First-principles data

half-Heusler HfNiSi; PBEsol; E$_{form}$ -0.86 eV/atom